According to r2SCAN+rVV10, Cs$_{2}$AgCrI$_{6}$ (Fm$\bar{3}$m) has a magnetic moment of 0.0 μB per atom.
At the r²SCAN level, BeSiP$_{2}$ (I$\bar{4}$2d) shows a magnetic moment of 0.0 μB per atom.
At the r²SCAN level, CaMgCo$_{2}$O$_{6}$ (C2/c) shows a magnetic moment of 0.0 μB per atom.
According to r²SCAN, BiCuS$_{2}$ (P$\bar{3}$m1) has a magnetic moment of 0.0 μB per atom.
According to r2SCAN0, CsCl-type CsF has a magnetic moment of 0.0 μB per atom.
According to r²SCAN, Mg$_{4}$CoO$_{5}$ (I4/m) has a magnetic moment of 0.0 μB per atom.
At the optB86b-vdW level, LaLu$_{3}$TeSe$_{5}$ (P1) shows a magnetic moment of 0.0 μB per atom.
According to r²SCAN, Zr$_{2}$Ti$_{3}$Si$_{4}$ (P2$_{1}$/c) has a magnetic moment of 0.0 μB per atom.
According to PBE, KYbCl$_{3}$ (Pnma) has a magnetic moment of 0.0 μB per atom.
At the r²SCAN level, LiHg (P63/mmc) shows a magnetic moment of 0.0 μB per atom.
At the r²SCAN level, RbPbLu$_{4}$Te$_{4}$ (R$\bar{3}$m) shows a magnetic moment of 0.0 μB per atom.
According to r²SCAN, Pb$_{2}$GeSiO$_{6}$ (Pmn2$_{1}$) has a magnetic moment of 0.0 μB per atom.
At the r2SCANh level, PbAuO$_{2}$Br (Cmcm) shows a magnetic moment of 0.0 μB per atom.
At the HSE06 level, Li$_{5}$CaMgBi$_{3}$ (Cm) shows a magnetic moment of 0.0 μB per atom.
At the r2SCAN+rVV10 level, CsCuCdSe2 (I-4m2) shows a magnetic moment of 0.0 μB per atom.
According to r2SCAN+rVV10, Sr3Sc2O5Cl2 (I4/mmm) has a magnetic moment of 0.0 μB per atom.
At the r2SCAN+rVV10 level, Ac$_{2}$PbBiSb$_{3}$ (P$\bar{4}$m2) shows a magnetic moment of 0.0 μB per atom.
According to r²SCAN, LaCo$_{2}$ (R3m) has a magnetic moment of 0.0 μB per atom.
According to PBE, VS (I4$_{1}$md) has a magnetic moment of 0.0 μB per atom.
At the r2SCAN+U level, MnWO₄ (Cmcm) shows a magnetic moment of 0.0 μB per atom.
At the r2SCAN0 level, Ba$_{2}$SrCl$_{6}$ (Immm) shows a magnetic moment of 0.0 μB per atom.
At the r²SCAN level, YBS$_{3}$ (R$\bar{3}$c) shows a magnetic moment of 0.0 μB per atom.
According to PBE, AgSnTe2 (I41/amd) has a magnetic moment of 0.0 μB per atom.
At the r²SCAN level, LaRu$_{3}$Si$_{2}$ (P6/mmm) shows a magnetic moment of 0.0 μB per atom.
At the r²SCAN level, RbSc2F7 (P4/mmm) shows a magnetic moment of 0.0 μB per atom.
According to HSE06+D3, Ba3Sc2O5Br2 (I4/mmm) has a magnetic moment of 0.0 μB per atom.
At the PBE level, NaIn$_{2}$AlF$_{6}$ (Fm$\bar{3}$m) shows a magnetic moment of 0.0 μB per atom.
According to PBE, La$_{2}$BiI (P6$_{3}$/mmc) has a magnetic moment of 0.0 μB per atom.
At the r2SCAN+rVV10 level, Li$_{2}$PaSe$_{3}$ (Immm) shows a magnetic moment of 0.0 μB per atom.
According to r2SCAN+rVV10, KCuSe (P$\bar{6}$m2) has a magnetic moment of 0.0 μB per atom.
According to r²SCAN, TeO2F2 (R-3c) has a magnetic moment of 0.0 μB per atom.
According to r²SCAN, Rb2PdCl4 (I4/mmm) has a magnetic moment of 0.0 μB per atom.